CuNiO2 (C2/m), (100) surface, 12.1 Å film / r2SCAN+SOC (remark: doubtful) / magnetization M 0.60 μ_B/atom
Fe2Pt2PdNi2 (C2/m) / PBEsol / magnetization M 1.15 μ_B/atom
Co₃MnB₂ (Fmm2), (1 1 0) surface, 7.2 Å thick layer / r²SCAN / magnetization M 1.22 μ_B/atom
NiFeCaAs₂ (I4̄m2), (1 0 0) surface, 6.0 Å thick layer / PBEsol (remark: not the ground state) / magnetization M 0.33 μ_B/atom